Calculated properties

At the DFT (PBEsol) level, a neutral Nb vacancy defect in TiNbC (space group R-3m) (24 atoms/cell) shows a DOS within ~0.4 eV of E<sub>F</sub> of 0.631 states/eV per atom.
At the r2SCAN meta-GGA level, Sc<sub>2</sub>NbZn (space group P4/mmm) shows a DOS within ~0.2 eV of E<sub>F</sub> of 0.823 states/eV per atom and a Fermi velocity averaged over the Fermi surface of 3.113 10⁵ m/s.
At the DFT (PBEsol) level, the (001) surface of AuAg2Sn4 (space group C2/m) (5.5 Å film) (remark: doubtful) shows a DOS within ~0.2 eV of E<sub>F</sub> of 0.420 states/eV per atom.
According to r2SCAN meta-GGA, La<sub>2</sub>Pt<sub>4</sub>Ga<sub>3</sub>Si (space group C222) has a DOS within ~0.4 eV of E<sub>F</sub> of 0.484 states/eV per atom.
According to DFT (PBEsol), LaYCu<sub>2</sub>(110) surface (space group Fm-3m) (film thickness 5.0 Å) has an E<sub>surf</sub> of 0.97 J/m².
According to DFT (PBEsol), a neutral Hg vacancy defect in ordered Hg<sub>0.2</sub>Zn<sub>0.8</sub>S (space group I-4) (40-atom cell, chemical potentials of the pure elements) has a formation energy E<sub>f</sub> of 2.92 eV.
At the DFT (PBEsol) level, Sn substituting for Ge (site 4 of 5) in Ge5Si7 (space group Pmm2) (10% Sn) shows a computed widest DOS gap near the Fermi level E<sub>F</sub> of 0.244 eV and a computed ε(lowest unoccupied) − ε(highest occupied) of 0.244 eV.
According to DFT (PBEsol), In4PN3 (space group P63mc) has a formation energy of 0.00 eV atom⁻¹.